{"formula": "an isolated pair of neutral Kr and Rb atoms", "case": "lowest electronic state found, relative to the separate atoms", "xc": "scalar-relativistic ωB97M-V", "remark": "not checked against measurements", "E_int at R = 1.3 Å [eV]": 69.29, "E_int at R = 1.4 Å [eV]": 50.71, "E_int at R = 1.5 Å [eV]": 37.73, "E_int at R = 1.6 Å [eV]": 27.77, "E_int at R = 1.8 Å [eV]": 15.08, "E_int at R = 2 Å [eV]": 8.102}
{"formula": "pair of neutral Na and Zn atoms in vacuum", "case": "zero of energy at infinitely separated atoms, lowest electronic state obtained", "xc": "scalar-relativistic ωB97M-V", "remark": "not checked against measurements", "E_int at R = 2.8 Å [eV]": 0.041}
{"formula": "an isolated pair of neutral Zn and Pt atoms", "case": "lowest electronic state found, relative to the separate atoms", "xc": "scalar-relativistic MP2", "remark": "not checked against measurements; lacks spin-orbit coupling, which matters here; less sure, as one determinant describes the pair poorly", "E_int at R = 2.2 Å [eV]": -1.718}
{"formula": "pair of neutral Cu and Sr atoms in vacuum", "case": "zero of energy at infinitely separated atoms, lowest electronic state obtained", "xc": "scalar-relativistic MP2", "remark": "not checked against measurements", "E_int at R = 2 Å [eV]": 0.903, "E_int at R = 2.2 Å [eV]": -0.282, "E_int at R = 2.4 Å [eV]": -0.901}
{"formula": "an isolated pair of neutral Zn and Ag atoms", "case": "lowest electronic state found, relative to the separate atoms", "xc": "scalar-relativistic PBE0", "remark": "not checked against measurements", "E_int at R = 2.2 Å [eV]": -0.067, "E_int at R = 2.4 Å [eV]": -0.412}
{"formula": "pair of neutral Ga and Br atoms in vacuum", "case": "zero of energy at infinitely separated atoms, lowest electronic state obtained", "xc": "scalar-relativistic r2SCAN", "remark": "not checked against measurements", "E_int at R = 2 Å [eV]": -3.421}
{"formula": "an isolated pair of neutral Fe and Ta atoms", "case": "lowest electronic state found, relative to the separate atoms", "xc": "scalar-relativistic CCSD(T)", "remark": "not checked against measurements", "E_int at R = 0.35 Å [eV]": 6892.3, "E_int at R = 0.4 Å [eV]": 4654.8, "E_int at R = 0.8 Å [eV]": 370.5, "E_int at R = 0.9 Å [eV]": 208.9}
{"formula": "pair of neutral Be and Fe atoms in vacuum", "case": "zero of energy at infinitely separated atoms, lowest electronic state obtained", "xc": "scalar-relativistic PBE0", "remark": "not checked against measurements", "E_int at R = 0.35 Å [eV]": 617.9, "E_int at R = 0.4 Å [eV]": 437.9, "E_int at R = 0.45 Å [eV]": 320.8, "E_int at R = 0.5 Å [eV]": 240.0, "E_int at R = 0.6 Å [eV]": 136.7, "E_int at R = 0.7 Å [eV]": 77.75}
{"formula": "an isolated pair of neutral Ca and Cd atoms", "case": "lowest electronic state found, relative to the separate atoms", "xc": "scalar-relativistic Hartree-Fock", "remark": "not checked against measurements", "E_int at R = 0.25 Å [eV]": 9958.8, "E_int at R = 0.3 Å [eV]": 6620.4, "E_int at R = 0.35 Å [eV]": 4458.3, "E_int at R = 0.4 Å [eV]": 3129.9, "E_int at R = 0.45 Å [eV]": 2269.1, "E_int at R = 0.5 Å [eV]": 1688.5}
{"formula": "an isolated pair of neutral Ar and Bi atoms", "case": "lowest electronic state found, relative to the separate atoms", "xc": "scalar-relativistic ωB97M-V", "remark": "not checked against measurements; lacks spin-orbit coupling, which matters here", "E_int at R = 1.6 Å [eV]": 21.67, "E_int at R = 1.8 Å [eV]": 10.75, "E_int at R = 2 Å [eV]": 5.544, "E_int at R = 2.2 Å [eV]": 3.086, "E_int at R = 2.4 Å [eV]": 1.951, "E_int at R = 2.6 Å [eV]": 1.294}
{"formula": "pair of neutral Se and Ba atoms in vacuum", "case": "zero of energy at infinitely separated atoms, lowest electronic state obtained", "xc": "scalar-relativistic Hartree-Fock", "remark": "not checked against measurements", "E_int at R = 0.3 Å [eV]": 11002.2, "E_int at R = 0.35 Å [eV]": 7497.0, "E_int at R = 0.4 Å [eV]": 5166.4, "E_int at R = 0.45 Å [eV]": 3655.0, "E_int at R = 0.5 Å [eV]": 2679.0, "E_int at R = 0.6 Å [eV]": 1544.5}
{"formula": "pair of neutral V and Ni atoms in vacuum", "case": "zero of energy at infinitely separated atoms, lowest electronic state obtained", "xc": "scalar-relativistic CCSD(T)", "remark": "not checked against measurements", "E_int at R = 0.25 Å [eV]": 7117.7, "E_int at R = 0.3 Å [eV]": 4568.1, "E_int at R = 0.35 Å [eV]": 3096.4, "E_int at R = 0.4 Å [eV]": 2196.9, "E_int at R = 0.45 Å [eV]": 1576.4, "E_int at R = 0.5 Å [eV]": 1099.9}